DFT results

Crystal; Space group; Case; Method; Substitution energy [eV]
Cu2GaAlTe4; I-4; Sn substituting for Al, 1 out of 4; r2SCAN; 1.63
Mg3Nb6O11; P-3m1; Li substituting for Mg (4-fold site), 1 in 9; MACE-MPA-0 (machine-learned potential); 0.55